{"compound": "Ni3RuTi4Si4", "space_group": "Pm", "method": "r2SCAN+rVV10", "remark": "doubtful: it includes the strain energy of another functional's geometry", "ΔEf [eV atom⁻¹]": -0.86}
{"compound": "AlSc4BN6", "space_group": "P3m1", "method": "GGA-PBEsol", "me* [m0]": 0.38}